1. Mn substituting for Al at the Σ5 (310)[001] symmetric tilt grain boundary in CsCl-type IrAl, substituting on the most compressed Al site, one solute atom per 0.85 nm²: r2SCAN meta-GGA (remark: not checked against measurements) segregation energy from a substitutional site in bulk IrAl (negative if bound) 0.49 eV